First-principles data

Task: estimate the PBEsol result for Ti2TaB6 (titanium tantalum boride) in P6/mmm.
Answer: density of states within about 0.2 eV of the Fermi level 0.213 states/eV per atom, shear modulus (Hill average) 255.3 GPa, Young's modulus (Hill average) 589.8 GPa, elastic constant C11 659.1 GPa, elastic constant C12 97.60 GPa and elastic constant C13 146.3 GPa

Q: What does LDA give for Mg3TiRh4 in P4/mmm?
A: The density of states within about 0.2 eV of the Fermi level is 0.374 states/eV per atom.

Q: What does PBEsol give for intermetallic YHfRuAg in P4mm?
A: The density of states within about 0.2 eV of the Fermi level is 0.702 states/eV per atom, the mean Fermi velocity is 4.078 10⁵ m/s, the shear modulus (Hill average) is 44.27 GPa, the Young's modulus (Hill average) is 118.0 GPa, the elastic constant C11 is 194.8 GPa and the elastic constant C12 is 79.89 GPa.

Experimentally, unstrained MnCo2Ge (L21, Fm-3m) has an ordered moment of 3.6 μB (for Mn).
Q: What does PBEsol give for MnCo2Ge in Fm-3m (-3% biaxial strain in the (001) plane)?
A: The density of states within about 0.2 eV of the Fermi level is 0.386 states/eV per atom, the mean Fermi velocity is 4.289 10⁵ m/s, the spin polarisation near the Fermi level is 61.27 %, the largest spin moment on one atom is 2.953 μB, the energy relative to the unstrained cell is 17.71 meV/atom and the mean in-plane stress, positive in tension is -8.201 GPa.

Task: estimate the HSE06 result for BaTaP2 (barium tantalum phosphide) in R-3m.
Answer: density of states within about 0.2 eV of the Fermi level 0.469 states/eV per atom, mean Fermi velocity 5.144 10⁵ m/s, shear modulus (Hill average) 54.86 GPa, Young's modulus (Hill average) 137.4 GPa, elastic constant C11 150.1 GPa and elastic constant C12 47.51 GPa

Task: estimate the N12 result for intermetallic AgAu in Pmma (lattice fixed to that of PdAu).
Answer: density of states within about 0.2 eV of the Fermi level 0.248 states/eV per atom and mean Fermi velocity 12.10 10⁵ m/s

Task: estimate the TASK result for intermetallic PdAg3 in P63/mmc.
Answer: density of states within about 0.2 eV of the Fermi level 0.245 states/eV per atom

Q: What does PBEsol give for intermetallic MoPtNi2 in I-4m2?
A: The density of states within about 0.2 eV of the Fermi level is 0.784 states/eV per atom, the mean Fermi velocity is 3.036 10⁵ m/s, the shear modulus (Hill average) is 108.7 GPa, the Young's modulus (Hill average) is 288.2 GPa, the elastic constant C11 is 349.1 GPa and the elastic constant C12 is 245.6 GPa.

Task: estimate the r2SCAN result for CaAg4P2 in Cmmm (+1.6% biaxial strain in the (001) plane).
Answer: density of states within about 0.2 eV of the Fermi level 0.250 states/eV per atom, energy relative to the unstrained cell 3.630 meV/atom and mean in-plane stress, positive in tension 1.889 GPa

Task: estimate the r²SCAN-L result for NbRuRhAl in I-4m2 (on the lattice of NbRuNiAl).
Answer: density of states within about 0.2 eV of the Fermi level 0.352 states/eV per atom and mean Fermi velocity 5.693 10⁵ m/s

In the lab, unstrained Co2MnGa (L21, Fm-3m) shows an ordered moment of 3 μB (for Mn).
Q: What does TPSS give for Heusler Co2MnGa in Fm-3m (+2% biaxial strain in the (111) plane)?
A: The density of states within about 0.2 eV of the Fermi level is 0.616 states/eV per atom, the mean Fermi velocity is 1.953 10⁵ m/s, the spin polarisation near the Fermi level is 60.95 % and the largest spin moment on one atom is 2.741 μB.

Task: estimate the r2SCAN result for intermetallic Ti2WIn in P4/mmm (uniaxial strain ∥ [110]: +3%, transverse dimensions constant).
Answer: density of states within about 0.2 eV of the Fermi level 0.599 states/eV per atom, mean Fermi velocity 3.496 10⁵ m/s, energy relative to the unstrained cell 12.41 meV/atom and uniaxial stress, positive in tension 7.313 GPa

Task: estimate the WC result for intermetallic Y3Au2In in P4/mmm (-1% (100) biaxial strain).
Answer: density of states within about 0.2 eV of the Fermi level 0.666 states/eV per atom, energy relative to the unstrained cell 1.255 meV/atom and mean in-plane stress, positive in tension -0.927 GPa

Task: estimate the HSEsol+SOC result for NiAs-type PtSn in P63/mmc.
Answer: density of states within about 0.2 eV of the Fermi level 0.295 states/eV per atom and mean Fermi velocity 12.45 10⁵ m/s

Task: estimate the SCAN result for Sc2TeS in P63/mmc (-1.2% biaxial strain in the (0001) plane).
Answer: density of states within about 0.2 eV of the Fermi level 0.322 states/eV per atom, energy relative to the unstrained cell 2.597 meV/atom and mean in-plane stress, positive in tension -1.347 GPa

Task: estimate the HISS result for RbCu4S3 (rubidium copper sulfide) in P4/mmm (remark: doubtful: the average over energy may be far from the value at the Fermi level itself, and can even change the other way).
Answer: density of states within about 0.2 eV of the Fermi level 0.356 states/eV per atom

Q: What does r2SCAN give for CaAg2Ge2 (calcium silver germanide) in I4/mmm (uniaxial strain ∥ [110]: +2%, transverse dimensions constant)?
A: The density of states within about 0.2 eV of the Fermi level is 0.287 states/eV per atom, the energy relative to the unstrained cell is 2.432 meV/atom and the uniaxial stress, positive in tension is 1.832 GPa.

Q: What does HISS give for Ta2Nb2Pt in Cm (+2.4% uniaxial strain along [010])?
A: The density of states within about 0.2 eV of the Fermi level is 0.570 states/eV per atom, the energy relative to the unstrained cell is 5.012 meV/atom and the uniaxial stress, positive in tension is 4.135 GPa.

Task: estimate the MS0 result for In3SbSe2 in Immm (at a pressure of 0.5 GPa).
Answer: density of states within about 0.2 eV of the Fermi level 0.281 states/eV per atom

Q: What does PBEsol give for intermetallic ZrAuAg2 in I-4m2?
A: The density of states within about 0.2 eV of the Fermi level is 0.644 states/eV per atom, the mean Fermi velocity is 4.255 10⁵ m/s, the shear modulus (Hill average) is 30.96 GPa, the Young's modulus (Hill average) is 86.57 GPa, the elastic constant C11 is 186.1 GPa and the elastic constant C12 is 95.72 GPa.

Task: estimate the HSE06 result for intermetallic ScAuAg in I4mm.
Answer: density of states within about 0.2 eV of the Fermi level 0.301 states/eV per atom and mean Fermi velocity 6.525 10⁵ m/s

Q: What does PBEsol give for intermetallic WMoPt4 in P4/mmm (uniaxial strain ε = +0.8% along [001])?
A: The density of states within about 0.2 eV of the Fermi level is 0.687 states/eV per atom, the energy relative to the unstrained cell is 0.934 meV/atom and the uniaxial stress, positive in tension is 2.538 GPa.

Q: What does r2SCAN give for SbSc4Te4 in C2/m (uniaxial strain ∥ [001]: -3%, transverse dimensions constant)?
A: The density of states within about 0.2 eV of the Fermi level is 0.331 states/eV per atom, the energy relative to the unstrained cell is 6.575 meV/atom and the uniaxial stress, positive in tension is -2.607 GPa.

Task: estimate the WC result for Y3InS (yttrium indium sulfide) in Pm-3m.
Answer: density of states within about 0.2 eV of the Fermi level 0.499 states/eV per atom